Calculated properties

## (100) WTi$_{2}$B$_{2}$ surface (space group P4/mbm), 9.0 Å film
TM results
work function: 3.98 eV

## Ta$_{4}$Sr$_{3}$Ba$_{2}$O$_{15}$ (space group P3m1)
r2SCAN results
volume: 13.8 Å³/atom

## PtCo2Ru2Al5 (space group C2/m)
BEEF-vdW results
density of states within about 0.4 eV of the Fermi level: 0.919 states/eV per atom

## Cu$_{13}$Ni$_{2}$ (space group P$\bar{1}$), Cu$_{\mathrm{Ni}}$[0] defect, 30-atom cell, Cu-rich
HSE06 results
remark: doubtful: it includes the strain energy of another functional's geometry
defect formation energy: 0.12 eV

## (100) Ga$_{2}$In$_{2}$Mg surface (space group P4/mbm), 3.6 Å film
HSE06 results
remark: doubtful
work function: 3.67 eV

## Si$_{4}$CSnGe$_{2}$ (space group Cm)
PBEsol results
density: 4.175 g/cm³
mean distance to the nearest neighbour: 2.202 Å
lattice constant a: 12.83 Å
lattice constant b: 3.756 Å
lattice constant c: 6.514 Å
β of the conventional cell: 100.3 °

## WTaGe$_{2}$Si$_{2}$ (space group P4/mmm), V$_{\mathrm{Ge}}$[0] defect, 24-atom cell
HSE06 results
density of states within about 0.4 eV of the Fermi level: 0.324 states/eV per atom

## Nb$_{3}$S$_{4}$ (space group P6$_{3}$/m), Ga$_{\mathrm{Nb}}$ defect, 1 in 12
r2SCAN results
density of states within about 0.4 eV of the Fermi level: 0.329 states/eV per atom

## Fe5Co4Pd (space group P4/m), (101) surface, 10.4 Å film
HSE06 results
remark: doubtful: it includes the strain energy of another functional's geometry
surface energy: 2.32 J/m2

## Ga$_{4}$SrBaTe$_{8}$ (space group C222)
PBEsol results
shear modulus (Hill average): 15.14 GPa
Young's modulus (Hill average): 37.86 GPa
highest zone-centre vibration of the computed cell: 236.4 cm⁻¹
energy of mixing from SrGa2Te4 and BaGa2Te4 in the Cccm structure: 1.203 meV/atom
Poisson's ratio (Hill average): 0.250
longitudinal speed of sound in a polycrystal: 2.876 km/s

## (10$\bar{1}$0) Mo$_{7}$Ta surface (space group R$\bar{3}$m), 5.1 Å film
HSE12s results
remark: doubtful: it includes the strain energy of another functional's geometry
surface energy: 3.37 J/m2

## In$_{3}$CuNi (space group P3m1), Pb$_{\mathrm{In}}$ defect (next to 3 Cu, 6 In and 2 Ni), 1 in 18
HSE06 results
substitution energy: 0.78 eV

## Sc$_{8}$Si$_{4}$CN (space group Cmmm)
MS-PBEl results
remark: doubtful: it includes the strain energy of another functional's geometry
energy of mixing from Sc4Si2N and Sc4Si2C in the I4/mmm structure: -1.587 meV/atom

## MgPtIn4 (space group I4/mcm), Ni substituting for Pt, 1 in 4
r2SCAN results
substitution energy: 1.52 eV

## sodium oxide (space group P4$_{2}$/mnm)
r2SCAN results
calculated band gap: 1.58 eV

## antiperovskite InLa$_{3}$O, V$_{\mathrm{La}}$[0] defect, 40-atom cell
WC results
density of states within about 0.4 eV of the Fermi level: 0.728 states/eV per atom

## hexagonal SrNiO3 (space group P63/mmc)
TM results
energy of formation: -1.85 eV/atom

## (10$\bar{1}$0) GaInPt$_{4}$Y$_{2}$ surface (space group P$\bar{3}$m1), 11.5 Å film
r2SCAN+D3(BJ) results
density of states within about 0.2 eV of the Fermi level: 0.484 states/eV per atom

## ordered CaMg$_{0.25}$Zn$_{0.75}$ (space group I4/mmm)
r2SCAN results
density of states within about 0.4 eV of the Fermi level: 0.700 states/eV per atom

## LuPtAl (space group Pnma), Zr substituting for Lu, 1 in 8
vdW-DF results
remark: doubtful: it includes the strain energy of another functional's geometry
substitution energy: 0.54 eV

## NbCs$_{2}$SBr$_{5}$ (space group I4mm), V$_{\mathrm{Br}}$[0] defect (site 1 of 2), 36-atom cell
TASK results
net spin moment of the cell: 0.978 μB
largest spin moment on one atom: 0.740 μB

## Rb4NiO4 (space group C2/m)
HSE06 results
net moment: 0.22 μB/atom

## HgZn3STe3 (space group Amm2), (010) surface, 8.5 Å film
PBEsol results
electron affinity: 4.82 eV

## RhTi$_{2}$C (space group R$\bar{3}$m), V$_{\mathrm{C}}$[0] defect, 28-atom cell, from the pure elements
PBEsol results
defect formation energy: 2.34 eV

## NbGaF6 (space group Fm-3m)
PET-MAD-S 1.6 (machine-learned potential) results
elastic constant C11: 18.40 GPa
elastic constant C12: 6.37 GPa
elastic constant C44: -7.89 GPa

## Pb8S2TeSe5 (space group I4/mmm)
GFN1-xTB (tight binding) results
volume: 25.8 Å³/atom

## Sc2TiAs3 (space group I4/mmm), (110) surface, 8.0 Å film
HSE06 results
work function: 3.85 eV

## SnGe2 (space group Imma)
r2SCAN results
lattice constant a: 4.205 Å
lattice constant b: 12.71 Å
lattice constant c: 5.992 Å
density: 5.475 g/cm³
mean distance to the nearest neighbour: 2.529 Å
shortest distance between two atoms other than H: 2.469 Å

## Sc2AgAuAl2 (space group P3)
r2SCAN results
energy of formation: -0.62 eV/atom

## L10 IrTa, Ta$_{\mathrm{Ir}}$[0] defect, 32-atom cell
vdW-DF-cx results
density of states within about 0.4 eV of the Fermi level: 0.676 states/eV per atom

## (001) Cu$_{2}$Au surface (space group I4$_{1}$/amd), 5.7 Å film
r2SCAN+rVV10+SOC results
remark: doubtful
work function: 4.89 eV

## Ir2CuAl4 (space group R-3m), neutral Cu vacancy, 49-atom cell
HSE06 results
density of states within about 0.4 eV of the Fermi level: 0.224 states/eV per atom